Computed values

We ran r²SCAN on Ba6NiAg (P-31c) and found that its formation energy is 0.0 eV per atom. We ran r2SCAN + SOC on CoMnN₂ (I-42d) and found that its orbital moments (spins along c, Co) is 0.067 μB, its orbital moments (spins along c, Mn) is -0.006 μB, its orbital moments (spins along a, Co) is 0.060 μB and its orbital moments (spins along a, Mn) is -0.005 μB. When LaMg₄Pd₂ (Cmmm) is calculated with r²SCAN, the width of hyperbolic range is 0.00 eV and the mean interband ε2 from 800 to 2500 nm is 46. We ran r²SCAN on TaNb₅ (Cmmm) and found that its states at the Fermi level is 1.41 per eV per atom. We ran r²SCAN on iridium-193 Mössbauer spectra of Sr₂Mg₃Ir₂ (C2/m) and found that its isomer shift against Ir metal (Ir) is 1.17 mm/s. We ran r²SCAN on RhPd4In5 (P4/mmm) and found that its site moments (Rh) is 0.17 μB. We ran r2SCAN+U shifted to the HSE06 gap on Bi3CoO7 (Ama2) and found that its refractive index at 589 nm (along a) is 2.17, its refractive index at 589 nm (along b) is 2.86 and its refractive index at 589 nm (along c) is 2.36. We ran HSE on FrRb₂Au₃ (P4/mmm) and found that its calculated least direct gap is 1.80 eV, its calculated band gap with spin-orbit coupling is 0.53 eV and its calculated least direct gap with spin-orbit coupling is 1.42 eV. We ran r²SCAN on Ti3NbRu4 (Pmmm) and found that its resistivity times mean free path along worst axis is 21.0 ×10⁻¹⁶ Ω m². We ran r²SCAN on Zr₃Co₂Ir (Cmmm) and found that its magnetic moment is 0.5 μB per atom. When LaNiCuSn₂ (P4/nmm) is calculated with r²SCAN, the plasma frequency is 4.28 eV, the rms Fermi velocity is 5.47 ×10⁵ m/s, the resistivity times mean free path is 15.4 ×10⁻¹⁶ Ω m², the lowest plasma frequency is 3.33 eV, the highest plasma frequency is 4.69 eV and the resistivity times mean free path along best axis is 13.0 ×10⁻¹⁶ Ω m². When Sr2PtIn6 (P-3m1) is calculated with r²SCAN, the states at the Fermi level is 0.46 per eV per atom. When Sr₂MgAu₄Sn₃ (P-4m2) is calculated with r²SCAN, the resistivity times mean free path along worst axis is 20.1 ×10⁻¹⁶ Ω m². We ran r²SCAN on Zr₂Mn₂Ge₂C (I4/mmm) and found that its log moment slope with log volume is 1.32 and its hydrostatic bulk modulus is 116 GPa. We ran r2SCAN+rVV10 on LiCa2AcSe4 (P2/m) and found that its energy above hull is 66 meV/atom, its cohesive energy is 4.70 eV/atom, its density is 4.82 g/cm³ and its formation energy with spin-orbit coupling is -2.112 eV/atom. When CaAg₂SnF₈ (P2/m) is calculated with r²SCAN, the electrons per atom (filled shells, Ag 4d) is 10, the band centre from the valence band top (filled shells, Ag 4d) is -0.87 eV, the electrons per atom (filled shells, Sn 5s) is 0.6, the band centre from the valence band top (filled shells, Sn 5s) is -8.51 eV, the electrons per atom (filled shells, Sn 5p) is 0.7 and the band centre from the valence band top (filled shells, Sn 5p) is -6.26 eV.